First-principles data

AlP (110)/Bi2Te3 (0001) junction
functional: r²SCAN+rVV10
separation work: 0.29 J/m2
shortest interatomic distance across the interface: 2.98 Å
interfacial dipole energy: 0.58 eV

Mo5Si3 (110)/Ni (110) junction
functional: r²SCAN+rVV10
separation work: 5.07 J/m2
shortest interatomic distance across the interface: 2.19 Å
work function of the film minus that of the substrate: 0.17 eV